{"formula": "zircon-type HfSiO4", "case": "Ti–vacancy defect pair (Ti_Hf–v_O), charge-state-specific ground-state geometry", "xc": "DFT-HSE06", "remark": "not checked against measurements", "change in defect formation energy at -1.5% volumetric strain under hydrostatic deformation, charge state 0 [meV]": -228, "change in defect formation energy at +1.5% volumetric strain under hydrostatic deformation, charge state 0 [meV]": 200, "ΔE_form (-2% biaxial strain, (001) plane, q = 0) [meV]": -466, "E_form(ε = -1%) − E_form(ε = 0), uniaxial σ ∥ [100], q = 0, lowest-energy orientation [meV]": -108, "E_form(ε = +1%) − E_form(ε = 0), uniaxial σ ∥ [100], q = 0, lowest-energy orientation [meV]": 67}
{"formula": "zinc-blende GaAs", "sg": "F-43m", "case": "Mg on Ga's site next to O on As's site, in its lowest form at each charge", "xc": "DFT-HSE06", "formation enthalpy change ΔHf of the defect (q = -1, EF = E_VBM) at -1.5% hydrostatic volumetric strain [meV]": -92, "formation energy shift for q = -1 at EF = EV under -2% in-plane biaxial strain on (001), energetically preferred orientation [meV]": -364, "strain-induced shift in formation energy for the lowest-energy defect orientation, uniaxial stress along [110], -1% strain, q = -1, EF = E_VBM [meV]": -148, "strain-induced shift in formation energy for the lowest-energy defect orientation, uniaxial stress along [110], +1% strain, q = -1, EF = E_VBM [meV]": -56}
{"formula": "baddeleyite-type HfO2", "case": "Mg–Y defect pair (Mg_Hf–Y_Hf), charge-state-specific ground-state geometry", "xc": "DFT-HSE06", "remark": "the pair may not be bound; not checked against measurements", "formation enthalpy change ΔHf of the defect (q = -3, EF = E_VBM) at -1.5% hydrostatic volumetric strain [meV]": 212, "formation enthalpy change ΔHf of the defect (q = -3, EF = E_VBM) at +1.5% hydrostatic volumetric strain [meV]": -176, "formation enthalpy change of the defect in charge state -3 with -2% equibiaxial strain in the (001) plane, Fermi energy at the valence-band edge [meV]": 531, "formation enthalpy change of the defect in charge state -3 with +2% equibiaxial strain in the (001) plane, Fermi energy at the valence-band edge [meV]": -443, "ΔE^f (q = -3, EF = Ev, σ ∥ [100], ε = -1%) [meV]": 174, "ΔE^f (q = -3, EF = Ev, σ ∥ [100], ε = +1%) [meV]": -175}